Formula	Symmetry	Method	Result
CuNiFeF₆	No. 102	r2SCAN+U	on-site magnetic moment m_Cu 0.68 μ_B; on-site magnetic moment m_Ni -1.73 μ_B; on-site magnetic moment m_Fe 3.56 μ_B
Pa(BH4)3	Fm-3c	r2SCAN meta-GGA	on-site magnetic moment m_Pa 1.41 μ_B
Ni₂PtCu	No. 65	r2SCAN meta-GGA	on-site magnetic moment m_Ni 0.66 μ_B; on-site magnetic moment m_Pt 0.24 μ_B
Rb₃MnCl₇	No. 127	r2SCAN+U+rVV10	on-site magnetic moment m_Mn 3.14 μ_B
Cs₂InCmI₆	No. 225	r2SCAN+rVV10	μ_Cm 6.80 μ_B
La₂AgSn	No. 225	r2SCAN meta-GGA	on-site magnetic moment m_La 0.24 μ_B; on-site magnetic moment m_Ag 0.05 μ_B; on-site magnetic moment m_Sn -0.08 μ_B
C10H16CoO10	P-1	r2SCAN+U+rVV10	on-site magnetic moment m_Co 2.64 μ_B
Fe₂Ni₈Ge	No. 12	r2SCAN meta-GGA	on-site magnetic moment m_Fe 3.08 μ_B